Simulation summary

CeRh3B2 [P6/mmm] | r2SCAN | N(E_F): 0.50 per eV per atom